Simulation summary

Q: What does r2SCAN+rVV10 shifted to the HSE06 gap give for monoclinic TlAu3O6 (space group C2/m)?
A: The index of refraction at 589 nm for light polarized 29° from the c-axis is 2.25, the index of refraction for b-polarized light (589 nm) is 2.92 and the principal refractive index at 589 nm (41° from a) is 2.98.

Q: What does r²SCAN give for trigonal MgTiWO6 (space group P-31c)?
A: The binding energy per atom relative to free atoms (SOC included) is 6.23 eV/atom.

Q: What does r2SCAN+U give for monoclinic CsMnMo2O8 (space group C2/m)?
A: The magnetic moment is 0.0 μB/atom.

Q: What does r²SCAN give for orthorhombic Pr2Pd3Ge5 (space group Ibam)?
A: The reflectance at 450 nm is 50 %, the reflectance at 550 nm is 52 %, the reflectance at 633 nm is 54 % and the reflectance at 650 nm is 55 %.

Task: estimate the r2SCAN+rVV10 result for (C4N2S6F4)(AsF6)2 (space group P-1).
Answer: electron occupation of the 2p subshell per carbon atom 1.8, occupied C 2p band centre relative to the VBM -6.90 eV, electron occupation of the 4s subshell per arsenic atom 0.6, occupied As 4s band centre relative to the VBM -11.11 eV, electron occupation of the 4p subshell per arsenic atom 0.9 and occupied As 4p band centre relative to the VBM -7.33 eV

Q: What does r²SCAN give for trigonal SrTmIO6 (space group P-31c)?
A: The electron effective mass is 0.71 m_e.

Task: estimate the r²SCAN result for hexagonal ScAuGe (space group P63mc).
Answer: nearest-neighbour Au–Ge distance 2.60 Å and nearest-neighbour Sc–Au distance 2.84 Å

Task: estimate the r2SCAN+U result for orthorhombic Ag3CrF7 (space group Cmmm).
Answer: product of resistivity and electron mean free path along the least favourable axis 81.9 ×10⁻¹⁶ Ω m² and degree of spin polarization of the current 100 %

Q: What does r²SCAN give for cubic V6RuGe (space group Pm-3)?
A: The electron occupation of the 4p subshell per germanium atom is 3.2 and the germanium 4p band centre (filled states only, Fermi level at zero) is -4.01 eV.

Task: estimate the r²SCAN result for tetragonal WPd2Ag (space group P4/mmm).
Answer: modulus of rigidity 72.0 GPa, elastic modulus (E) 191 GPa, Poisson's ratio 0.33, ρ_calc 13.5 g/cm^3, modulus of hydrostatic compression 182 GPa and universal anisotropy factor A_U 0.92

Task: estimate the r²SCAN result for monoclinic KGdW.
Answer: EFG V_zz (K) 0.77 ×10²¹ V/m², asymmetry parameter η of the K EFG tensor 0.22, magnitude of e²qQ/h at the K site 1.12 MHz, max. NQR freq. (K) 0.563 MHz, EFG V_zz (Gd) 12.3 ×10²¹ V/m² and asymmetry parameter η of the Gd EFG tensor 0.20

Task: estimate the r2SCAN+U result for orthorhombic Rb2UCl5 (space group Pnma).
Answer: magnetic moment 0.4 μB/atom